Computed values

At the r²SCAN+U level, orthorhombic CrMoO4 (Pnc2, #30) shows a mean atomic volume of 11 Å^3/atom. At the DFT (r2SCAN) level, tetragonal TiCoPd2 (P4/mmm, #123) (no spin) shows a mean atomic volume of 14 Å^3/atom. At the DFT-PBEsol level, orthorhombic TiMo2C2 (Pbcn, #60) shows a mean atomic volume of 11 Å^3/atom. At the DFT-PBE level, K2SiAs2 (Ibam) shows a mean atomic volume of 30 Å^3/atom.